Q: What does HSE06 give for interstitial F in cristobalite-like GeSe2 [I-42d] (remark: a lower state may be missing; this method missed its lab check)?
A: The most positive stable charge is 1 e and the minimum stable charge state is -1 e.

Task: estimate the HSE06 result for Ag on the Ge site (AgGe) in zinc-blende Ge0.5Si0.5.
Answer: most positive stable charge 1 e

Task: estimate the DD-RSH-CAM result for Sn on the B site (SnB) in zinc-blende boron phosphide (remark: a further charge may be stable; this method missed its lab check).
Answer: most positive stable charge 1 e and minimum stable charge state 0.00 e

Task: estimate the HSE06 result for Co on the Ga site (CoGa) in GaSb (gallium antimonide) (remark: this method missed its lab check).
Answer: most positive stable charge 0.00 e and minimum stable charge state -1 e